Task: estimate the r2SCAN meta-GGA result for an O atom (bonded to 2 In and 1 Zn; 2.98 Å from the defect) at interstitial H (charge -1; as a hydroxyl; nearest metals Zn at 2.3 Å, Ga at 2.5 Å, Ga at 2.5 Å, Zn at 2.6 Å and Zn at 2.8 Å) in a-InGaZnO (In:Ga:Zn = 2:1:2) (remark: such values missed their lab check; a learned potential made the glass; metals trap two of the electrons, and in HSE06 such forms are almost never as stable as charge +1).
Answer: quadrupole coupling C_Q of ¹⁷O 4.00 MHz and field-gradient asymmetry η 0.58

Task: estimate the LAK on r2SCAN geometries result for an O atom (bonded to 1 In and 2 Ga; to 1 In, 2 Ga and 1 Zn without the defect; 1.99 Å from the defect) at an O vacancy (charge +2; the missing O was bonded to 2 In, 1 Ga and 1 Zn; nearest metals In at 2.0 Å, Zn at 2.2 Å, Ga at 2.3 Å, In at 2.7 Å and Zn at 3.3 Å) in amorphous In-Ga-Zn oxide (In:Ga:Zn = 1:3:6) (remark: such values missed their lab check; a learned potential made the glass; includes a lasting rearrangement of the glass).
Answer: quadrupole coupling C_Q of ¹⁷O 4.95 MHz

Q: What does r2SCAN meta-GGA give for an O atom (bonded to 4 In; 2.99 Å from the defect) at an O vacancy (charge 0; the missing O was bonded to 3 In; nearest metals In at 1.7 Å, In at 2.0 Å, In at 2.6 Å, In at 3.8 Å and In at 3.8 Å) in amorphous In2O3 (remark: such values missed their lab check; a learned potential made the glass; it may ionize in a larger cell)?
A: The quadrupole coupling C_Q of ¹⁷O is 1.80 MHz and the field-gradient asymmetry η is 0.89.

Q: What does HSE06 on r2SCAN geometries give for an O atom (bonded to 2 Ga and 1 Zn; 2.77 Å from the defect) at an O vacancy (charge 0; the missing O was bonded to 2 Ga and 2 Zn; nearest metals Zn at 1.6 Å, Ga at 1.6 Å, Zn at 2.2 Å, Ga at 2.3 Å and Ga at 3.2 Å) in amorphous gallium-zinc oxide (5:1 Ga:Zn) (remark: such values missed their lab check; a learned potential made the glass)?
A: The quadrupole coupling C_Q of ¹⁷O is 5.82 MHz.